Calculated properties

Formula, Symmetry, System, Functional, Remark, Result
(1 0 0)-oriented tetragonal Ga2 Ni2 Sr1 surface, #139, 12.4 Å film, HSE06 hybrid DFT, -, density of states within about 0.2 eV of the Fermi level 0.467 states/eV per atom
rhombohedral aluminum chloride, #148, "two-dimensional (2D) nanosheet, 3 layers", r²SCAN+rVV10, -, electron affinity 2.1 eV
(11-20)-oriented hexagonal Ce1 Ga2 surface, #191, 4.2 Å film, DFT (PBEsol), -, net magnetic moment 0.5 μB/atom
orthorhombic Ca3 In1 N3, #63, "neutral calcium vacancy (V_Ca) (site 2 of 2), 28-atom cell", r2SCAN meta-GGA, -, net spin moment of the cell 2 μB; largest spin moment on one atom 0.357 μB
(10-10)-oriented hexagonal Ca2 Ga6 La1 surface, #191, 6.4 Å film, HSEsol, doubtful: it includes the strain energy of another functional's geometry, surface energy 1.2 J/m2
As2SSe2, R-3m, "neutral Li interstitial, 35-atom cell, from the pure elements", rev-vdW-DF2, -, formation energy -0.8 eV
tetragonal In2 Pd1 Rh1, #123, "tin substituting for indium (Sn_In), 1 in 16", PBEsol+DMFT, -, largest lasting moment of a d shell in the paramagnet 0.103 μB; largest instantaneous moment of a d shell 1.134 μB
cubic Au3 Se4 Ta1, #215, -, HSE06 hybrid DFT, -, shear modulus (Hill average) 16.73 GPa; Young's modulus (Hill average) 42.57 GPa; elastic constant C11 61.09 GPa; elastic constant C12 16.14 GPa; elastic constant C44 13.71 GPa; Poisson's ratio (Hill average) 0.272
(0 1 0)-oriented monoclinic Fe1 Rh1 S4 surface, #14, 8.2 Å film, r2SCAN meta-GGA, doubtful: it includes the strain energy of another functional's geometry, surface energy 0.6 J/m2
RuCo2Ni2, C2/m, "(100) surface, 7.2 Å film", HSE06 hybrid DFT, -, density of states within about 0.2 eV of the Fermi level 0.289 states/eV per atom; spin polarisation near the Fermi level -5.36 %; largest spin moment on one atom 2.198 μB
TiVO4, C2221, "(110) surface, 4.6 Å film", HSEsol, doubtful: it includes the strain energy of another functional's geometry, surface energy 0.6 J/m2
CoNiSi4, Pmmn, "(100) surface, 7.5 Å film", r2SCAN meta-GGA, -, surface energy 1.7 J/m2